DFT results

bare α-Al2O3(0001), reaction AlMe2(OiPr) → AlMe(OiPr)* + Me* (dissociative adsorption), computational cell spanning 1.37 nm^2; r2SCAN+rVV10; length of the new aluminum–oxygen bond in the reaction product: 1.88 angstrom; length of the new carbon–aluminum bond in the reaction product: 1.98 angstrom
α-cristobalite SiO2(101) with 4.9 single silanols per nm², reaction O-Al(OMe)2* + H2O → O-Al(OH)(OMe)* + MeOH (co-reactant's ligand exchange; following O-H* + Al(OMe)3 → O-Al(OMe)2* + MeOH; the grafted Al is bonded to one O and one OH of the surface), 1.63 nm² cell; r2SCAN+rVV10; length of the new aluminum–oxygen bond in the reaction product: 1.68 angstrom; length of the new hydrogen–oxygen bond in the reaction product: 0.98 angstrom
monoclinic HfO2(-111), bare, reaction AlMe2(OiPr) → AlMe(OiPr)* + Me* (dissociative adsorption), computational cell spanning 1.31 nm^2; r2SCAN+rVV10; length of the new aluminum–oxygen bond in the reaction product: 1.78 angstrom; length of the new carbon–hafnium bond in the reaction product: 2.26 angstrom